DFT results

When FeIr3 (space group Pm-3m, no. 221) is calculated with WC, the magnetic moment per atom is 0.78 Bohr magnetons per atom.

We ran vdW-DF2 on Pd4InSn2Sb (space group I4/mmm, no. 139) (remark: doubtful) and found that its D(E) averaged from about 0.2 eV below to about 0.2 eV above EF is 0.620 states/eV per atom.

When Ge3Si3C4 (space group Imm2) (+2.25% shear strain between [010] and [100]) is calculated with DFT-r2SCAN, the reflectance R at λ = 589 nm is 18.79 %, the index of refraction at 589 nm is 2.465, the imaginary refractive index (589 nm) is 0.367, the index of refraction at 193 nm is 2.913 and the imaginary refractive index (193 nm) is 2.647.

When BeZnGe2N4 (space group Aem2, no. 39) is calculated with MGGAC, the conduction-band effective mass is 0.27 m0.

When C10H6Cl2AuI4N2 (space group P-1, no. 2) is calculated with r²SCAN+D3(BJ)-ATM, the D(E) averaged from about 0.4 eV below to about 0.4 eV above EF is 0.112 states/eV per atom.

When T′-phase lanthanum cuprate (under +1.8% shear between [001] and [110]) is calculated with PET-OMat-S (machine-learned potential), the E_strain is 0.573 meV/atom and the shearing stress (τ) is 0.692 GPa.

We ran r²SCAN+D3(BJ) on carbon dioxide-I (4 GPa) (remark: doubtful) and found that its hole conductivity effective mass (directional harmonic mean) is 3.272 m0.

When Nb3Se2 (space group I4/mmm, no. 139) (ε_biax = +1% in the (001) plane) is calculated with r²SCAN+D3(BJ), the average volume per atom is 19.5 Å3/atom.